Relaxed structures from a DFT study of a Si vacancy near the interface of Si2N2O on Si(001)

They can include metastable forms and reference structures, such as a clean host or a free molecule. Learned potentials proposed many of the starting structures, and made any amorphous part.

A periodic cell (H16N100O50Si321, charge +2), relaxed in HSE06:
487
Lattice="11.5491 11.5491 0 -11.5491 11.5491 0 -0.0578 0.2343 28.0609" pbc="T T T"
O -4.204 7.483 0.096
O 7.344 7.486 0.098
N -0.219 0.22 0.169
N -0.221 11.772 0.169
N -8.041 14.868 0.375
N 3.508 14.868 0.377
Si -2.038 3.907 0.731
Si -5.001 11.49 0.668
Si 6.549 11.496 0.675
Si -2.045 15.459 0.724
Si -5.664 7.623 0.857
Si 5.885 7.632 0.859
Si 1.367 7.758 0.911
Si -10.167 11.875 0.89
Si 1.381 11.877 0.892
Si -6.447 15.239 0.938
Si 5.103 15.236 0.943
Si 1.363 19.303 0.909
Si -1.068 7.792 1.03
Si -1.844 11.646 0.977
Si 9.71 11.648 0.982
Si -1.074 19.357 1.03
Si 2.084 4.016 1.14
Si 2.082 15.562 1.141
Si -9.652 9.8 2.037
Si 1.897 9.802 2.041
Si -1.91 5.849 2.119
Si -5.586 9.642 2.087
Si 5.966 9.648 2.096
Si -5.73 13.351 2.116
Si 5.822 13.353 2.127
Si -1.927 17.409 2.103
Si 5.587 5.709 2.192
Si 5.593 17.254 2.195
Si -2.009 2.057 2.262
Si -1.788 9.678 2.259
Si -2.013 13.607 2.252
Si -1.781 21.238 2.278
Si 1.676 2.08 2.41
Si 1.927 5.973 2.37
Si 1.677 13.629 2.414
Si 1.924 17.521 2.369
Si -7.648 9.743 3.366
Si 3.902 9.758 3.376
Si -3.9 5.805 3.46
Si -7.739 13.456 3.478
Si 3.81 13.458 3.49
Si -3.915 17.359 3.46
Si -0.048 5.758 3.63
Si -3.768 9.606 3.565
Si 7.787 9.618 3.575
Si 0.096 9.741 3.62
Si -3.92 13.534 3.592
Si 7.638 13.536 3.602
Si -0.071 17.319 3.604
Si 0.114 21.299 3.635
Si 3.829 5.931 3.693
Si -0.185 13.586 3.745
Si 3.83 17.471 3.691
Si -0.173 2.038 3.755
Si -3.867 3.931 4.909
Si -3.864 7.699 4.917
Si -0.013 7.759 4.923
Si -7.684 7.892 4.912
Si 3.866 7.898 4.916
Si -7.723 11.582 4.867
Si -3.832 11.58 4.902
Si 3.832 11.589 4.889
Si 7.705 11.579 4.918
Si -7.717 15.42 4.855
Si 3.839 15.423 4.869
Si -3.87 15.468 4.908
Si -3.866 19.251 4.918
Si -0.015 19.31 4.919
Si -0.021 0.087 5.037
Si -0.03 11.62 5.014
Si -0.042 3.918 5.091
Si -0.066 15.49 5.051
Si -5.805 11.566 6.238
Si 1.988 3.866 6.325
Si -1.944 7.746 6.298
Si -5.783 7.79 6.295
Si 1.926 7.788 6.271
Si 5.767 7.806 6.298
Si -9.583 11.604 6.324
Si -1.969 11.585 6.336
Si 1.929 11.615 6.3
Si 5.761 11.608 6.26
Si 9.589 11.591 6.345
Si 1.934 15.437 6.272
Si -5.834 15.497 6.256
Si -2.005 15.488 6.342
Si 5.748 15.481 6.253
Si -1.944 19.299 6.297
Si 1.925 19.318 6.266
Si -1.992 3.933 6.351
Si -5.666 13.528 7.513
Si 1.925 5.829 7.613
Si 5.748 5.848 7.644
Si -1.979 13.541 7.649
Si 1.92 13.542 7.65
Si 5.768 13.556 7.611
Si 1.939 17.369 7.612
Si 5.734 17.386 7.638
Si -1.944 1.992 7.668
Si -1.965 5.842 7.695
Si -5.78 9.707 7.666
Si -1.969 9.669 7.687
Si 1.897 9.695 7.659
Si 5.762 9.722 7.668
Si 9.574 9.671 7.689
Si -9.561 13.504 7.717
Si -1.957 17.393 7.69
Si 1.887 21.225 7.654
Si 0.018 1.993 9.029
Si -3.903 5.833 9.029
Si 0.004 5.804 8.987
Si 3.819 5.805 8.988
Si -0.019 9.691 9.022
Si 3.827 9.71 9.017
Si -7.728 9.752 8.992
Si -0.028 13.549 9.002
Si 3.848 13.576 8.998
Si 7.67 13.555 9.023
Si 0.013 17.347 8.982
Si -3.891 17.392 9.028
Si 3.821 17.382 9.01
Si -0.026 21.233 9.022
Si -3.887 9.714 9.052
Si 7.656 9.724 9.056
Si -3.905 13.55 9.054
Si 0 7.725 10.324
Si 3.823 7.751 10.348
Si -7.755 11.726 10.333
Si 0.001 19.268 10.321
Si 3.822 19.329 10.33
Si -0.027 3.906 10.401
Si -3.905 7.763 10.359
Si 7.647 7.771 10.361
Si -0.02 11.642 10.363
Si 11.505 11.63 10.371
Si -3.882 11.651 10.413
Si 3.832 11.674 10.367
Si 7.651 11.668 10.41
Si -0.007 15.449 10.398
Si -3.877 15.468 10.412
Si 3.813 15.465 10.415
Si 7.655 15.453 10.415
Si 3.79 4.031 10.541
Si -1.938 7.73 11.637
Si -1.935 19.279 11.636
Si -5.833 7.739 11.698
Si 5.723 7.731 11.704
Si 1.91 7.763 11.694
Si -5.839 11.736 11.732
Si -1.93 11.657 11.734
Si 1.91 11.719 11.721
Si 9.595 11.657 11.737
Si -9.664 11.757 11.71
Si 1.914 19.317 11.684
Si -1.953 3.893 11.771
Si 1.843 3.882 11.845
Si 5.72 11.682 11.773
Si -5.793 15.398 11.797
Si -1.931 15.442 11.769
Si 5.726 15.438 11.79
Si 1.893 15.451 11.814
Si -1.925 9.657 12.946
Si -9.63 9.752 12.935
Si -1.927 21.205 12.947
Si -5.884 9.702 12.954
Si 1.902 9.75 12.953
Si 5.691 9.684 12.989
Si -1.982 5.864 13.058
Si 1.924 5.891 13.126
Si -5.826 17.38 13.108
Si -1.976 17.412 13.057
Si 1.92 17.427 13.11
Si 5.737 17.376 13.108
Si -1.902 1.983 13.183
Si -1.894 13.532 13.181
Si -9.672 13.543 13.293
Si 1.886 13.549 13.262
Si -5.836 13.556 13.278
Si 5.711 13.566 13.253
Si 7.665 9.547 14.204
Si -3.895 9.573 14.179
Si -7.78 9.714 14.334
Si 3.768 9.7 14.337
Si -0.003 9.83 14.28
Si 0.001 21.397 14.265
Si -0.069 5.993 14.391
Si -0.057 17.549 14.385
Si -3.884 5.79 14.46
Si 3.846 5.799 14.516
Si -3.814 13.491 14.532
Si 7.721 13.496 14.526
Si -3.879 17.321 14.456
Si 3.846 17.358 14.504
Si -0.052 2.044 14.705
Si -7.767 13.537 14.725
Si 3.785 13.537 14.708
Si -0.033 13.594 14.691
Si -3.896 11.372 15.594
Si 7.652 11.372 15.59
Si -3.964 7.772 15.709
Si 3.769 7.81 15.72
Si 7.589 7.752 15.721
Si -0.025 8.004 15.666
Si 3.771 19.363 15.712
Si -0.018 19.56 15.653
Si 0.001 15.747 15.845
Si -3.745 3.903 15.895
Si -0.005 4.196 15.853
Si -7.757 11.44 15.918
Si 3.793 11.44 15.909
Si -0.11 11.498 15.943
Si -3.742 15.446 15.898
Si -0.113 23.045 15.945
Si 3.803 4.005 16.093
Si 3.805 15.557 16.08
Si -2.008 8.237 16.897
Si -5.707 10.691 16.9
Si 5.841 10.689 16.896
Si -1.996 19.781 16.896
Si 1.847 7.867 17.087
Si -5.902 8.18 17.054
Si 5.649 8.175 17.057
Si 1.849 19.42 17.083
Si -2.183 11.128 17.163
Si 9.36 11.127 17.16
Si -5.656 15.215 17.235
Si 5.891 15.217 17.23
Si -1.832 4.438 17.307
Si 1.793 4.646 17.332
Si -9.725 11.104 17.269
Si 1.828 11.103 17.265
Si -1.823 15.987 17.302
Si 1.799 16.196 17.325
N 1.683 6.304 18.025
N 1.903 9.444 17.98
N -2.451 9.599 18.036
N 9.098 9.595 18.031
O -2.267 12.557 18.001
O 9.286 12.555 18.002
N 1.685 17.857 18.02
N 1.903 20.996 17.98
H -1.509 3.364 18.265
N -5.463 13.743 18.259
N 6.086 13.742 18.256
H -1.508 14.911 18.261
O -6.226 7.253 18.406
O 5.322 7.252 18.412
O 1.492 3.495 18.478
Si -1.784 6.597 18.454
O 1.496 15.046 18.474
Si -1.775 18.144 18.454
N -9.613 12.207 18.608
N 1.938 12.207 18.606
N -5.244 16.236 18.622
N 6.306 16.237 18.62
Si -5.394 12.047 18.732
Si 6.155 12.047 18.728
N -3.292 7.171 19.075
N -3.286 18.718 19.07
Si 1.729 2.207 19.424
Si 5.498 5.973 19.42
Si 1.731 13.757 19.419
Si 5.499 17.523 19.416
Si -3.249 8.862 19.471
Si 8.302 8.859 19.468
Si -2.7 13.008 19.487
Si 8.849 13.007 19.487
Si -4.907 14.808 19.508
Si 6.643 14.808 19.504
N -0.53 7.048 19.629
N -6.69 11.215 19.602
N 4.86 11.214 19.601
N -0.527 18.595 19.633
Si 1.113 6.556 19.683
Si 1.66 9.453 19.688
Si -8.232 11.892 19.715
Si 3.318 11.892 19.713
Si 1.117 18.105 19.68
Si 1.659 21.002 19.688
H -3.653 6.691 19.893
O -4.732 9.399 19.919
O 6.818 9.396 19.917
N -4.053 12.032 19.875
N 7.496 12.03 19.873
H -3.65 18.234 19.884
N 4.106 5.131 19.992
O 0.084 9.651 20.03
N -8.178 13.601 19.963
N 3.372 13.601 19.961
N -3.304 14.567 19.962
N 8.245 14.566 19.961
N 4.107 16.681 19.99
O 0.084 21.199 20.029
N 2.108 7.906 20.336
N 2.11 19.456 20.335
O -1.424 12.72 20.439
O 10.124 12.719 20.44
N -9.021 10.624 20.609
N 2.53 10.624 20.608
Si -0.703 8.4 20.715
Si 5.518 10.016 20.749
Si -7.432 14.963 20.66
Si 4.118 14.963 20.658
Si -0.703 19.948 20.716
N 1.34 5.311 20.78
O -5.285 6.477 20.818
Si -6.032 10.016 20.75
O -5.842 14.668 20.841
O 5.709 14.667 20.838
N 1.343 16.86 20.777
O -5.282 18.025 20.819
N 0.807 2.49 20.934
N -2.32 8.799 20.931
N 0.809 14.04 20.93
N -2.319 20.348 20.929
Si 2.997 5.473 21.239
Si 3 17.023 21.237
N -6.817 8.594 21.429
N 4.732 8.593 21.428
Si -0.704 2.066 21.588
Si -4.053 11.888 21.592
Si 7.495 11.887 21.591
Si -0.702 13.615 21.586
Si -3.113 3.261 21.677
Si -3.111 14.811 21.679
O -1.504 3.492 21.78
Si 1.34 3.9 21.788
Si 3.082 8.132 21.802
O -1.502 15.041 21.78
Si 1.342 15.449 21.785
Si 3.082 19.681 21.802
N 3.057 3.88 21.874
N 3.059 15.429 21.873
N -5.521 11.141 21.989
N 6.028 11.139 21.988
H -3.854 4.434 22.12
Si -5.642 7.449 22.101
Si 5.908 7.45 22.101
H -3.852 15.983 22.123
O -0.039 8.175 22.182
O -0.038 19.726 22.182
Si -9.125 10.775 22.285
Si 2.425 10.775 22.284
N -2.837 10.978 22.339
N 8.711 10.978 22.339
N 3.068 6.583 22.508
Si -2.865 9.294 22.476
Si 8.685 9.294 22.475
N -3.504 13.317 22.483
N 8.044 13.317 22.482
N 3.069 18.132 22.508
N -4.38 8.474 22.733
N 7.17 8.475 22.732
O -7.934 11.72 22.732
O 3.617 11.718 22.736
O -10.467 11.432 22.84
O 1.083 11.433 22.839
N -8.963 9.252 22.985
N 2.586 9.252 22.985
N -0.794 1.42 23.209
Si -6.415 11.874 23.225
Si 5.136 11.873 23.227
N -0.793 12.97 23.207
N 0.8 4.258 23.436
Si -2.405 12.266 23.402
Si 9.142 12.266 23.404
N -6.382 13.583 23.392
N 5.168 13.583 23.392
H -5.507 14.086 23.41
H 6.043 14.086 23.41
N 0.802 15.808 23.434
N -6.165 6.389 23.466
N 5.385 6.391 23.467
H -4.766 8.818 23.612
H 6.784 8.818 23.611
Si -0.458 8.067 23.744
Si -0.458 19.618 23.745
Si 0.814 1.089 23.888
O -3.604 6.052 23.872
N -1.817 9.127 23.91
Si 0.815 12.638 23.887
O -3.603 17.604 23.875
N -1.818 20.677 23.91
Si 3.777 5.977 23.987
N -1.023 6.495 23.955
N -9.353 13.683 23.963
N 2.197 13.683 23.963
Si 3.777 17.524 23.986
N -1.022 18.045 23.954
Si -7.681 14.158 24.301
Si 3.869 14.157 24.302
N 3.492 4.32 24.44
Si -0.238 5.095 24.425
N 3.492 15.868 24.44
Si -0.237 16.645 24.423
Si -5.022 5.979 24.62
Si 2.184 9.35 24.64
Si -5.022 17.529 24.62
Si 2.185 20.899 24.641
Si 1.888 3.689 24.675
Si 1.888 15.238 24.674
Si -2.346 5.938 24.836
N 0.872 8.206 24.842
N -6.139 11.358 24.822
N 5.414 11.36 24.824
Si -2.344 17.49 24.838
N 0.872 19.756 24.842
H -9.791 10.684 24.938
H 1.754 10.683 24.938
N -3.016 11.577 24.905
N 8.533 11.578 24.907
N -1.677 4.354 25.033
N -1.677 15.904 25.03
H -6.355 10.422 25.133
H 5.204 10.421 25.135
Si -2.338 10.041 25.276
Si 9.21 10.041 25.275
O -5.002 16.04 25.259
O 6.552 16.042 25.265
N 3.205 6.794 25.403
O -10.985 12.263 25.449
O 0.563 12.264 25.447
N 3.204 18.342 25.402
O -8.11 9.3 25.746
O 3.437 9.301 25.746
O -5.115 7.14 25.765
O 6.435 7.136 25.769
N 0.689 5.513 25.864
Si 1.51 6.977 25.867
N 0.688 17.062 25.864
Si 1.509 18.526 25.866
N -7.42 13.63 25.971
N 4.129 13.629 25.972
O -3.456 9.197 26.115
O 8.09 9.198 26.113
Si -6.126 12.533 26.066
Si 5.425 12.534 26.069
N -4.679 13.51 26.147
O -2.644 6.684 26.248
N 6.872 13.512 26.151
N 1.641 3.235 26.343
O -1.135 10.492 26.282
N -1.751 13.291 26.336
N 9.799 13.291 26.339
N 1.64 14.785 26.342
O -2.64 18.237 26.251
O -1.136 22.041 26.282
Si -3.286 12.534 26.368
Si 8.264 12.535 26.373
Si -1.782 3.435 26.46
Si -0.571 12.026 26.54
Si 10.978 12.025 26.54
Si -1.782 14.984 26.456
Si -3.85 7.716 26.6
Si 3.539 7.947 26.65
Si -4.666 15.175 26.611
Si 6.886 15.176 26.618
Si -3.85 19.266 26.602
Si 3.539 19.493 26.649
Si -8.604 13.978 27.148
Si 2.945 13.978 27.149
Si 0.805 4.414 27.256
Si 0.804 15.963 27.256
N -3.168 3.88 27.388
N 1.979 7.66 27.393
N -3.171 15.43 27.38
N 1.977 19.21 27.391
O -6.096 11.676 27.463
O 5.457 11.678 27.467
O -5.749 15.768 27.612
O 5.8 15.767 27.616
N -0.752 3.987 27.707
O -6.854 8.007 27.741
O 4.696 8.015 27.743
H -1.541 8.138 27.681
N -0.755 15.537 27.705
H -1.552 19.737 27.686
O -9.139 12.561 27.799
O 2.407 12.562 27.798
N -3.404 11.841 28.008
N 8.148 11.844 28.014

A periodic cell (H16N100O50Si321, charge +1, net moment 1 μB), relaxed in HSE06:
487
Lattice="11.5491 11.5491 0 -11.5491 11.5491 0 -0.0578 0.2343 28.0609" pbc="T T T"
O -4.204 7.479 0.094
O 7.345 7.486 0.097
N -0.218 0.218 0.17
N -0.217 11.772 0.168
N -8.039 14.866 0.375
N 3.51 14.867 0.377
Si -2.035 3.905 0.736
Si -5 11.49 0.671
Si 6.55 11.494 0.678
Si -2.041 15.457 0.728
Si -5.663 7.622 0.858
Si 5.886 7.63 0.862
Si 1.371 7.753 0.913
Si -10.165 11.872 0.892
Si 1.385 11.874 0.893
Si -6.444 15.236 0.941
Si 5.105 15.235 0.946
Si 1.362 19.3 0.91
Si -1.061 7.786 1.026
Si -1.84 11.644 0.979
Si 9.711 11.645 0.986
Si -1.074 19.353 1.033
Si 2.086 4.012 1.144
Si 2.084 15.56 1.144
Si -9.65 9.796 2.038
Si 1.901 9.798 2.044
Si -1.906 5.847 2.122
Si -5.582 9.639 2.088
Si 5.968 9.645 2.1
Si -5.726 13.35 2.12
Si 5.824 13.351 2.13
Si -1.928 17.407 2.106
Si 5.59 5.707 2.194
Si 5.595 17.253 2.198
Si -2.007 2.054 2.265
Si -1.782 9.669 2.252
Si -2.011 13.604 2.254
Si -1.78 21.234 2.282
Si 1.681 2.076 2.412
Si 1.932 5.97 2.373
Si 1.68 13.625 2.416
Si 1.924 17.518 2.371
Si -7.646 9.741 3.365
Si 3.905 9.753 3.381
Si -3.897 5.803 3.464
Si -7.736 13.453 3.483
Si 3.812 13.456 3.493
Si -3.913 17.349 3.466
Si -0.044 5.756 3.633
Si -3.757 9.601 3.557
Si 7.788 9.612 3.582
Si 0.098 9.738 3.621
Si -3.914 13.531 3.594
Si 7.64 13.532 3.606
Si -0.07 17.317 3.608
Si 0.116 21.297 3.638
Si 3.833 5.926 3.696
Si -0.181 13.583 3.747
Si 3.831 17.469 3.694
Si -0.17 2.036 3.757
Si -3.865 3.928 4.912
Si -3.862 7.699 4.917
Si -0.009 7.757 4.928
Si -7.682 7.89 4.913
Si 3.869 7.892 4.921
Si -7.706 11.575 4.868
Si -3.828 11.566 4.891
Si 3.835 11.586 4.893
Si 7.708 11.576 4.924
Si -7.702 15.419 4.861
Si 3.839 15.421 4.872
Si -3.884 15.463 4.917
Si -3.871 19.243 4.924
Si -0.015 19.308 4.924
Si -0.015 0.086 5.04
Si -0.029 11.617 5.017
Si -0.039 3.915 5.093
Si -0.07 15.487 5.056
Si -5.777 11.577 6.224
Si 1.995 3.877 6.319
Si -1.943 7.745 6.301
Si -5.781 7.791 6.297
Si 1.929 7.782 6.279
Si 5.763 7.785 6.311
Si -9.57 11.605 6.321
Si -1.969 11.587 6.333
Si 1.931 11.613 6.301
Si 5.763 11.6 6.265
Si 9.595 11.59 6.349
Si 1.933 15.437 6.274
Si -5.827 15.453 6.275
Si -2.01 15.48 6.342
Si 5.75 15.477 6.255
Si -1.946 19.293 6.301
Si 1.927 19.321 6.27
Si -1.988 3.933 6.354
Si 1.941 5.826 7.627
Si 5.725 5.816 7.65
Si -5.828 13.486 7.58
Si 5.772 13.552 7.613
Si 1.937 17.37 7.613
Si 5.735 17.386 7.638
Si -1.932 1.992 7.673
Si -1.962 5.841 7.698
Si -5.779 9.717 7.653
Si -1.97 9.672 7.686
Si 1.9 9.692 7.662
Si 5.759 9.71 7.671
Si 9.574 9.669 7.691
Si -9.551 13.513 7.704
Si -1.998 13.537 7.659
Si 1.919 13.54 7.652
Si -1.967 17.385 7.693
Si 1.892 21.231 7.656
Si 0.034 2.002 9.035
Si 3.815 5.745 9.027
Si -3.903 5.833 9.029
Si 0.008 5.799 8.989
Si -0.02 9.689 9.022
Si 3.827 9.693 9.025
Si -7.72 9.779 8.992
Si -3.947 13.547 9.014
Si -0.036 13.548 8.994
Si 3.849 13.573 8.998
Si 7.676 13.554 9.024
Si 0.006 17.346 8.981
Si -3.906 17.377 9.029
Si 3.821 17.389 9.01
Si -0.023 21.236 9.023
Si -3.891 9.719 9.05
Si 7.654 9.717 9.058
Si 0.003 7.723 10.325
Si 3.82 7.717 10.336
Si -7.726 7.796 10.324
Si -7.745 11.771 10.332
Si -0.001 19.269 10.319
Si -0.016 3.91 10.417
Si -3.905 7.766 10.356
Si 7.639 7.76 10.359
Si -0.021 11.644 10.36
Si 11.511 11.635 10.371
Si -3.884 11.667 10.399
Si 3.832 11.668 10.364
Si 7.652 11.665 10.41
Si -3.91 15.445 10.408
Si -0.017 15.446 10.395
Si 3.809 15.467 10.412
Si 7.654 15.454 10.416
Si -7.801 15.378 10.452
Si -1.938 7.731 11.634
Si -1.941 19.277 11.633
Si -5.834 7.745 11.695
Si 5.714 7.724 11.705
Si 1.914 7.76 11.695
Si -5.83 11.747 11.734
Si -1.935 11.661 11.726
Si 1.909 11.719 11.719
Si 9.597 11.658 11.735
Si -9.657 11.773 11.709
Si 1.915 19.324 11.681
Si -1.952 3.896 11.77
Si 5.718 11.68 11.772
Si -5.844 15.408 11.775
Si -1.952 15.439 11.756
Si 5.722 15.439 11.788
Si 1.886 15.454 11.809
Si 1.862 3.91 11.852
Si -5.885 9.71 12.949
Si -1.926 9.661 12.94
Si 1.902 9.748 12.949
Si -9.629 9.764 12.929
Si -1.929 21.205 12.944
Si 5.689 9.678 12.984
Si -1.982 5.867 13.059
Si 1.91 5.893 13.134
Si -5.828 17.362 13.1
Si -1.984 17.408 13.051
Si 1.917 17.432 13.104
Si 5.734 17.38 13.104
Si -1.903 1.986 13.182
Si -1.899 13.535 13.176
Si 1.869 2.013 13.29
Si -5.836 13.575 13.269
Si 1.884 13.552 13.257
Si 5.71 13.566 13.25
Si 7.663 9.549 14.201
Si -3.896 9.578 14.175
Si -7.781 9.719 14.331
Si 3.767 9.702 14.336
Si -0.004 9.833 14.275
Si 0.002 21.4 14.261
Si -0.072 6.003 14.398
Si -0.062 17.55 14.378
Si -3.887 5.794 14.457
Si 3.844 5.806 14.513
Si -3.818 13.497 14.528
Si 7.719 13.498 14.523
Si -3.888 17.326 14.451
Si 3.843 17.362 14.501
Si -0.053 2.046 14.704
Si -7.769 13.541 14.718
Si 3.782 13.539 14.705
Si -0.036 13.596 14.686
Si -3.897 11.377 15.59
Si 7.65 11.374 15.588
Si -0.019 19.562 15.648
Si -3.966 7.777 15.705
Si 3.769 7.811 15.72
Si 7.591 7.753 15.72
Si -0.031 8.011 15.669
Si 3.769 19.366 15.709
Si 0 15.749 15.841
Si -3.747 3.906 15.892
Si -0.008 4.2 15.853
Si -7.758 11.447 15.914
Si 3.792 11.443 15.908
Si -0.112 11.5 15.939
Si -3.743 15.451 15.894
Si -0.115 23.048 15.943
Si 3.802 4.009 16.088
Si 3.803 15.56 16.077
Si -2.01 8.243 16.897
Si -5.708 10.695 16.895
Si 5.84 10.691 16.894
Si -1.998 19.785 16.893
Si 1.846 7.87 17.084
Si -5.904 8.184 17.05
Si 5.649 8.178 17.055
Si 1.847 19.422 17.078
Si -2.185 11.13 17.16
Si 9.359 11.128 17.158
Si -5.657 15.218 17.23
Si 5.89 15.219 17.227
Si -1.833 4.44 17.306
Si 1.794 4.646 17.328
Si -9.725 11.107 17.265
Si 1.826 11.106 17.263
Si -1.824 15.989 17.299
Si 1.797 16.197 17.321
N 1.682 6.306 18.024
N 1.903 9.448 17.981
N -2.455 9.603 18.039
N 9.098 9.598 18.033
O -2.267 12.56 18.001
O 9.285 12.556 18.003
N 1.684 17.859 18.019
N 1.901 20.997 17.979
H -1.519 3.369 18.27
N -5.464 13.745 18.259
N 6.085 13.745 18.256
H -1.507 14.916 18.263
O -6.227 7.256 18.406
O 5.323 7.256 18.414
Si -1.775 18.147 18.45
O 1.491 3.499 18.48
Si -1.787 6.6 18.45
O 1.496 15.049 18.474
N -9.614 12.209 18.608
N 1.937 12.209 18.607
N -5.244 16.239 18.622
N 6.305 16.239 18.62
Si -5.394 12.049 18.729
Si 6.155 12.048 18.726
N -3.293 7.173 19.078
N -3.285 18.719 19.072
Si 1.728 2.209 19.422
Si 5.498 5.975 19.418
Si 1.731 13.759 19.418
Si 5.499 17.526 19.414
Si -3.249 8.864 19.47
Si 8.302 8.861 19.467
Si -2.701 13.01 19.485
Si 8.848 13.009 19.486
Si -4.908 14.81 19.506
Si 6.641 14.81 19.503
N -0.531 7.05 19.628
N -6.691 11.217 19.603
N 4.859 11.217 19.602
N -0.527 18.597 19.632
Si 1.112 6.557 19.68
Si 1.66 9.455 19.688
Si -8.233 11.894 19.713
Si 3.317 11.894 19.712
Si 1.117 18.107 19.677
Si 1.66 21.003 19.687
H -3.65 6.692 19.897
O -4.732 9.4 19.923
O 6.819 9.397 19.92
N -4.053 12.033 19.874
N 7.495 12.032 19.873
H -3.646 18.234 19.886
N 4.106 5.133 19.991
O 0.085 9.653 20.035
N -8.179 13.602 19.964
N 3.372 13.603 19.962
N -3.306 14.568 19.963
N 8.242 14.566 19.962
N 4.106 16.683 19.988
O 0.085 21.201 20.032
N 2.107 7.908 20.336
N 2.11 19.457 20.335
O -1.426 12.722 20.439
O 10.122 12.721 20.441
N -9.021 10.625 20.609
N 2.53 10.625 20.609
Si -0.704 8.4 20.715
Si -6.033 10.019 20.75
Si 5.518 10.017 20.748
Si -7.433 14.966 20.658
Si 4.117 14.966 20.656
Si -0.702 19.948 20.715
N 1.339 5.314 20.78
O -5.287 6.479 20.818
O -5.842 14.67 20.84
O 5.708 14.671 20.838
N 1.342 16.863 20.777
O -5.283 18.026 20.82
N 0.806 2.492 20.933
N -2.32 8.801 20.931
N 0.808 14.043 20.929
N -2.319 20.349 20.93
Si 2.996 5.475 21.237
Si 2.999 17.025 21.236
N -6.818 8.596 21.431
N 4.732 8.595 21.43
Si -0.704 2.068 21.588
Si -4.053 11.889 21.591
Si 7.495 11.888 21.59
Si -0.702 13.617 21.586
Si -3.115 3.262 21.677
Si -3.113 14.811 21.678
O -1.505 3.493 21.782
Si 1.34 3.901 21.787
Si 3.081 8.133 21.801
O -1.503 15.043 21.78
Si 1.342 15.451 21.784
Si 3.081 19.683 21.801
N 3.056 3.882 21.873
N 3.059 15.432 21.871
N -5.521 11.142 21.989
N 6.028 11.14 21.989
H -3.856 4.434 22.121
Si -5.642 7.451 22.101
Si 5.908 7.451 22.101
H -3.853 15.983 22.124
O -0.04 8.172 22.182
O -0.039 19.726 22.182
Si -9.125 10.776 22.285
Si 2.425 10.775 22.285
N -2.838 10.979 22.339
N 8.71 10.979 22.34
N 3.069 6.584 22.508
Si -2.864 9.295 22.476
Si 8.685 9.295 22.474
N -3.505 13.318 22.484
N 8.043 13.318 22.484
N 3.069 18.133 22.507
N -4.379 8.474 22.735
N 7.17 8.475 22.734
O -7.933 11.719 22.735
O 3.617 11.716 22.74
O -10.467 11.434 22.84
O 1.084 11.434 22.839
N -8.964 9.253 22.985
N 2.583 9.252 22.984
N -0.795 1.421 23.209
Si -6.414 11.874 23.226
Si 5.137 11.873 23.227
N -0.793 12.971 23.206
N 0.801 4.259 23.436
Si -2.406 12.267 23.403
Si 9.141 12.267 23.405
N -6.383 13.584 23.391
N 5.167 13.584 23.391
H -5.508 14.087 23.411
H 6.042 14.086 23.409
N 0.802 15.809 23.433
N -6.164 6.389 23.465
N 5.386 6.39 23.467
H -4.762 8.811 23.617
H 6.786 8.815 23.614
Si -0.458 8.066 23.745
Si -0.458 19.618 23.744
Si 0.814 1.091 23.888
O -3.603 6.05 23.869
N -1.816 9.127 23.91
Si 0.816 12.64 23.886
O -3.602 17.604 23.875
N -1.817 20.677 23.909
Si 3.778 5.976 23.986
N -1.023 6.494 23.956
N -9.353 13.684 23.964
N 2.197 13.685 23.962
Si 3.777 17.525 23.985
N -1.022 18.045 23.954
Si -7.682 14.158 24.303
Si 3.869 14.158 24.303
N 3.492 4.32 24.44
Si -0.237 5.094 24.427
N 3.493 15.869 24.439
Si -0.236 16.644 24.423
Si -5.021 5.98 24.619
Si 2.183 9.348 24.641
Si -5.022 17.528 24.62
Si 2.185 20.898 24.642
Si 1.887 3.69 24.677
Si 1.888 15.239 24.675
Si -2.346 5.935 24.835
N 0.873 8.203 24.842
N -6.136 11.359 24.822
N 5.417 11.361 24.825
Si -2.343 17.489 24.838
N 0.872 19.756 24.842
H -9.792 10.684 24.939
H 1.751 10.681 24.938
N -3.015 11.577 24.906
N 8.533 11.579 24.908
N -1.676 4.352 25.034
N -1.676 15.903 25.03
H -6.346 10.421 25.133
H 5.208 10.422 25.136
Si -2.335 10.041 25.276
Si 9.21 10.042 25.275
O -5 16.039 25.259
O 6.553 16.045 25.268
N 3.208 6.794 25.402
O -10.986 12.262 25.448
O 0.565 12.265 25.446
N 3.204 18.343 25.4
O -8.111 9.3 25.747
O 3.437 9.301 25.745
O -5.113 7.145 25.759
O 6.437 7.135 25.768
N 0.693 5.51 25.864
Si 1.513 6.975 25.868
N 0.691 17.06 25.862
Si 1.51 18.525 25.866
N -7.42 13.628 25.971
N 4.13 13.629 25.972
O -3.451 9.197 26.116
O 8.09 9.197 26.11
Si -6.124 12.533 26.068
Si 5.427 12.535 26.071
N -4.677 13.511 26.147
O -2.646 6.681 26.247
N 6.874 13.513 26.15
N 1.642 3.233 26.344
O -1.13 10.493 26.28
N -1.749 13.291 26.335
N 9.8 13.29 26.339
N 1.643 14.784 26.342
O -2.639 18.237 26.25
O -1.135 22.041 26.281
Si -3.284 12.534 26.371
Si 8.265 12.535 26.375
Si -1.78 3.435 26.462
Si -0.568 12.027 26.541
Si 10.979 12.024 26.542
Si -1.781 14.985 26.457
Si -3.849 7.716 26.6
Si -4.664 15.174 26.613
Si 6.888 15.176 26.62
Si -3.849 19.266 26.603
Si 3.541 7.947 26.651
Si 3.538 19.492 26.65
Si -8.602 13.976 27.15
Si 2.947 13.978 27.151
Si 0.808 4.412 27.259
Si 0.807 15.961 27.258
N -3.166 3.879 27.39
N 1.982 7.657 27.393
N -3.169 15.43 27.381
N 1.977 19.208 27.391
O -6.093 11.674 27.462
O 5.459 11.678 27.467
O -5.75 15.767 27.611
O 5.8 15.766 27.617
N -0.75 3.987 27.708
O -6.852 8.002 27.74
O 4.7 8.018 27.74
H -1.531 8.124 27.675
N -0.753 15.538 27.704
H -1.552 19.738 27.689
O -9.14 12.558 27.797
O 2.41 12.56 27.797
N -3.402 11.84 28.008
N 8.149 11.843 28.015
